1. InGa₄AsSb₄ [Cm], neutral Cu interstitial (Cuᵢ), 30-atom cell, from the pure elements: MACE-MPA-0 (machine-learned potential) defect formation energy 1.1 eV
2. NbCuAl [I4mm], neutral antisite Cu on the Nb sublattice (CuNb), 27-atom cell, from the pure elements: r²SCAN+SOC defect formation energy 1.3 eV